Computed values

| compound | symmetry | theory | small-sphere absorption in water over the 400–700 nm range [μm²/μm³] | small-sphere absorption in water over the 700–1350 nm range [μm²/μm³] |
|---|---|---|---|---|
| monoclinic ordered Sr₂.₅Ca₀.₅Bi₂ | C2/m | r2SCAN+rVV10 | 9.6 | 1.5 |
| SrPuGe | P4/nmm | r2SCAN | 13 | 7.9 |
| AgZn2 | Cmcm | r2SCAN | 13 | 2.5 |
| monoclinic Au₈AlSn₂ | C2/m | r2SCAN | 16 | 2.6 |